First-principles data

formula & space group & functional & result \\
\hline
L12 Ni3Pt & Pm-3m & MEAM (force field) & lowest zone-centre optic mode frequency (negative when imaginary) 161.1 cm⁻¹ \\
In2Al2N3Sb & Cm & SevenNet-l3i5 (machine-learned potential) & E_f -0.24 eV atom⁻¹ \\